According to r²SCAN+rVV10, hexagonal Bi<sub>2</sub>Ge<sub>2</sub>Te<sub>5</sub> has an atomic volume of 31.1 Å3/atom.

According to HSE, cubic Cs<sub>3</sub>FeF<sub>6</sub> in Fm-3m, cubic has a HSE06 band gap reduction on ferromagnetic spin alignment of 0.20 eV and a HSE06 band gap E<sub>g</sub> for ferromagnetic ordering of 5.13 eV.

According to r²SCAN, InVMoO7 in R3 has an atomic volume of 19.0 Å3/atom.

According to r²SCAN, Ca3HgN in Cmcm has an E<sub>f</sub> of -0.71 eV per atom.